Computed values

crystal; space group; system; theory; remark; ΔEf [eV]
NaMnBi; P4/nmm; neutral Bi vacancy, 24-atom cell, from the pure elements; MACE-MPA-0 (machine-learned potential); doubtful; 2.10